HfIrIn (P-62m) by vdW-DF3-opt1 -> average DOS within approximately ±0.2 eV of the Fermi level 0.426 states/eV per atom
Y3PtIn3Sn2 (P-62m), (10-10) surface, 19.5 Å film by optPBE-vdW -> average DOS within approximately ±0.2 eV of the Fermi level 0.442 states/eV per atom
(10-10)-oriented Hf5MoN6 surface (P-62m), 4.6 Å film by r2SCAN -> average DOS within approximately ±0.2 eV of the Fermi level 0.652 states/eV per atom
(10-10)-oriented GeNi2Zn2 surface (P-3m1), 10.2 Å film by HSE06 -> average DOS within approximately ±0.2 eV of the Fermi level 0.292 states/eV per atom
Al2PdTi3, slab cut parallel to the (100) plane, about 10 Å thick ({110} on the underlying tetragonal axes) by r2SCAN -> average DOS within approximately ±0.2 eV of the Fermi level 1.194 states/eV per atom
ScHfSn (P4/nmm), (100) surface, 12.5 Å film by PBEsol -> average DOS within approximately ±0.2 eV of the Fermi level 0.964 states/eV per atom
L10 PtV by r2SCAN+SOC -> average DOS within approximately ±0.2 eV of the Fermi level 0.616 states/eV per atom, average v_F 4.915 10⁵ m/s
silver (Fm-3m) by PBEsol -> average DOS within approximately ±0.2 eV of the Fermi level 0.262 states/eV per atom, average v_F 14.17 10⁵ m/s
NiSnBi (R-3m) by BEEF-vdW -> average DOS within approximately ±0.2 eV of the Fermi level 0.366 states/eV per atom
(0001)-oriented Mo5Ti2 surface (R-3m), 6.4 Å film by PBEsol -> average DOS within approximately ±0.2 eV of the Fermi level 1.600 states/eV per atom
Pd3Te, (110) film, about 14 Å thick by PBEsol -> average DOS within approximately ±0.2 eV of the Fermi level 0.448 states/eV per atom
ZrTa5Ru6 (P2/m), (001) surface, 20.4 Å film by PBEsol -> average DOS within approximately ±0.2 eV of the Fermi level 0.689 states/eV per atom
(010)-oriented Au3Pd4Sn2 surface (C2/m), 4.1 Å film by WC (remark: doubtful) -> average DOS within approximately ±0.2 eV of the Fermi level 0.446 states/eV per atom
MgAg4Al2 (R-3m), (0001) surface, 13.9 Å film by r2SCAN+rVV10 -> average DOS within approximately ±0.2 eV of the Fermi level 0.263 states/eV per atom
(110)-oriented Ag2In3Sn2 surface (C2/m), 8.4 Å film by r2SCAN (remark: doubtful) -> average DOS within approximately ±0.2 eV of the Fermi level 0.357 states/eV per atom
(010)-oriented PSc3 surface (Pnma), 12.4 Å film by HSE06 -> average DOS within approximately ±0.2 eV of the Fermi level 0.720 states/eV per atom
(100)-oriented InSe3Y4 surface (I4/mmm), 8.7 Å film by r2SCAN (remark: doubtful) -> average DOS within approximately ±0.2 eV of the Fermi level 0.328 states/eV per atom
Mg3Pd, (11-20) film, about 12 Å thick, with Cd for the outermost Mg by rev-vdW-DF2 -> average DOS within approximately ±0.2 eV of the Fermi level 0.482 states/eV per atom
MgLaCu2 (P63/mmc), (10-10) surface, 4.0 Å film by r2SCAN (remark: doubtful) -> average DOS within approximately ±0.2 eV of the Fermi level 0.934 states/eV per atom
Ir5Mn, slab cut parallel to the (010) plane, about 11 Å thick, with Pt for the outermost Ir by LDA -> average DOS within approximately ±0.2 eV of the Fermi level 0.983 states/eV per atom, spin polarization ratio near the Fermi energy 34.90 %, max. atomic spin moment m_s 2.588 μ_B
NiAgCu4Al2 (R3m), (11-20) surface, 10.3 Å film by PBEsol (remark: doubtful) -> average DOS within approximately ±0.2 eV of the Fermi level 0.406 states/eV per atom
Ni4Au2Sn7 (C2/m), (100) surface, 6.6 Å film by r2SCAN+rVV10 -> average DOS within approximately ±0.2 eV of the Fermi level 0.619 states/eV per atom
(101)-oriented C11b PdTi2 surface, 14.7 Å film by AM05 -> average DOS within approximately ±0.2 eV of the Fermi level 0.940 states/eV per atom
(100)-oriented AsMgPd2 surface (Cmcm), 8.3 Å film by mBEEF -> average DOS within approximately ±0.2 eV of the Fermi level 0.376 states/eV per atom